DFT results

r2SCAN+rVV10 gives HgAl2TeSe3 [P1] a density of 5.39 g/cm³, an energy above competing phases of 43 meV/atom and a cohesive energy of 3.41 eV/atom. r2SCAN gives Li2TiGeO5 [P4/nmm] a density of 3.69 g/cm³, an energy above competing phases of 1 meV/atom and a cohesive energy of 5.41 eV/atom.